First-principles data

According to DD-PBE0 on HSE06 geometries, Ca on Hf's site next to N on O's site in monoclinic HfO2 (P21/c) (charge +1, spin 1, on the O site with 3 Hf at a mean 2.08 Å, about C1 symmetry, nucleus: O with 3 Hf at 2.07 to 2.12 Å, 2.55 Å from the atom with the most spin) has an isotropic part of the ¹⁷O hyperfine tensor of -8.75 MHz, a ¹⁷O anisotropic HFCC A_aniso (A∥ = A_iso + 2A_aniso) of -5.26 MHz, a ¹⁷O quadrupolar coupling constant CQ of -1.02 MHz and a net spin within the atom's Voronoi cell of 0.059 electrons.
At the r²SCAN on HSE06 geometries level, the point defect Agᵢ in alpha-aluminium oxide (R-3c) (charge +2, spin 1/2, about Ci symmetry, nucleus: O with 4 Al at 1.85 to 1.98 Å, 4.63 Å from the atom with the most spin, mean of 2 alike) (remark: in a test radical the isotropic part was over 25% off the all-electron value) shows an isotropic part of the ¹⁷O hyperfine tensor of -2.81 MHz and a ¹⁷O anisotropic HFCC A_aniso (A∥ = A_iso + 2A_aniso) of -1.42 MHz.